Computed values

Calculations on the Ru(0001) surface carrying 4.0 adsorbed nitrogen atoms per nm², with no termination before adsorption (0.76 nm² surface cell) with r2SCAN+rVV10 (remark: from a provisional projection) yield a mean N-Ru ICOHP (added N bonded to 3 Ru, in an hcp hollow) of -5.02 eV and a mean N-Ru bond order ICOBI (added N bonded to 3 Ru, in an hcp hollow) of 0.74.